First-principles data

Compound  Symmetry  Functional  Theoretical least direct gap [eV]  Theoretical band gap with spin-orbit coupling [eV]  Theoretical least direct gap with spin-orbit coupling [eV]
monoclinic PbS₃ (lead sulfide)  #11  HSE06  0.69  0.60  0.70